Simulation summary

DD-r²SCAN gives the Ti_Hf–Sr_Hf center in ordered Hf0.5Zr0.5O2 in Pc, monoclinic (an ordered alloy, in its lowest form at each charge) (remark: the pair may not be bound; the supercell may bias an open shell's anisotropy; not checked against measurements) a lowest diagonal component of the elastic dipole tensor in its principal axes, for charge state -3 and a Fermi level at the valence band edge (positive if it swells the crystal) of 14.8 eV, a P2 (principal elastic dipole components ordered P1 ≤ P2 ≤ P3, positive = expansive), q = -3, EF = E_VBM of 22.1 eV and a maximum eigenvalue of the elastic dipole tensor Pij for q = -3 and EF = E_VBM (positive = expansive) of 30.8 eV.
collision-limit rate theory on r²SCAN-D4//ωB97X-D3(BJ) predicts that Br + Si(CH3)4 → HBr + Si(CH2)(CH3)3 (abstraction, gas phase) (remark: no saddle was found, and the real rate may be far lower) has a log10 k∞ at 100 °C (upper limit, k∞ in cm³ molecule⁻¹ s⁻¹) of -12.3, a log10 k∞ at 200 °C (upper limit, k∞ in cm³ molecule⁻¹ s⁻¹) of -11.0, a log10 k∞ at 300 °C (upper limit, k∞ in cm³ molecule⁻¹ s⁻¹) of -10.3 and a log10 k∞ at 400 °C (upper limit, k∞ in cm³ molecule⁻¹ s⁻¹) of -9.8.
r2SCAN gives a Zn atom (bonded to 4 O; 3.63 Å from the defect) at an O vacancy with one H 2.9 Å away (charge -1; as H on metal; the missing O was bonded to 4 Zn; the metals nearest to the vacant site are Zn at 1.1 Å, Zn at 1.6 Å, Zn at 2.2 Å, Zn at 3.2 Å and Zn at 3.3 Å) in amorphous InGaZnO_x (In/Ga/Zn molar ratio 1/1/4) (remark: such values missed their lab check; a learned potential made the glass; metals trap two of the electrons, and in HSE06 such forms are almost never as stable as charge +1; includes a lasting rearrangement of the glass) a C_Q(⁶⁷Zn) of -20.5 MHz and an electric-field-gradient (EFG) asymmetry η of 0.61.
r²SCAN ΔSCF on HSE06 geometries predicts that an N atom (bonded to 1 Si at 1.70 Å and 3 Ga at 2.02 to 2.08 Å; bonded to the added Si; 1.5 Å into the GaN from the interface at the Ga face (0001) of GaN) at a Ga dangling bond (backed by three N) with Si in place of the Ga (charge +2; 1.4 Å into the GaN from the interface at the Ga face (0001) of GaN) in a stack of GaN(0001) with an overlayer of Al2SiO5 (remark: atoms' shifts narrowly missed their lab check; one small model of the interface) has a change in the same atom's N 1s binding energy on introducing the defect of 1.77 eV.